Computed values

[DFT (PBEsol)] Sc6HfZrO2 in #8: electronic density of states near the Fermi level (within about 0.2 eV) = 1.109 states/eV per atom, isotropic shear modulus μ (Hill approximation) = 51.00 GPa, E_VRH = 129.3 GPa, polycrystalline Poisson's ratio ν (Hill average) = 0.267, v_L (polycrystal) = 5.571 km s⁻¹, polycrystalline transverse sound velocity = 3.140 km s⁻¹
[DFT-LDA] Sc5PSe4 in #87: electronic density of states near the Fermi level (within about 0.2 eV) = 0.522 states/eV per atom
[PET-OMat-S (machine-learned potential)] Fe5Zn2Si in Cmmm (remark: not the ground state): K_0 = 144 GPa
[PET-OMat-S (machine-learned potential)] Mn3Si2Te6 (manganese silicon telluride) in #163 (remark: not the ground state): formation energy per atom = -0.10 eV per atom
[WC] HfPd8 in #139, +3% uniaxial strain along [001], other dimensions held: calculated E_gap = 0.00 eV
[DFT (PBEsol)] MoCoGe in #62, at 2 GPa: calculated E_gap = 0.00 eV
[HSE06 hybrid DFT] Sr2MgSn3 in #8: cell volume per atom = 30.6 A^3/atom
[HSE06 hybrid DFT] Pb6CdSnSe8 in #10, on the lattice of Pb6CdSnS8: calculated E_gap = 0.00 eV
[rSCAN] Ba4PbO5 in #87: cell volume per atom = 20.4 A^3/atom
[HSE06 hybrid DFT] Fe8GaP4 in I4/m: maximum atom-resolved spin moment = 2.882 μ_B
[GW (G0W0 from r2SCAN)] In2Al3N5 in #12, +1% biaxial strain in the (001) plane: calculated E_gap = 3.17 eV
[HSE06 hybrid DFT] wurtzite zinc monoselenide: a = 4.026 Å, lattice constant c = 6.605 Å, crystallographic density D_x = 5.170 g cm⁻³, avg. NN distance r_NN = 2.468 Å, shortest Zn–X distance (X in the first shell) = 2.468 Å, longest center-to-vertex distance in the Zn coordination polyhedron = 2.473 Å [experiment: a = 4.01, c = 6.54 Å (wurtzite), density 5.282 g/cm³ (wurtzite, X-ray density)]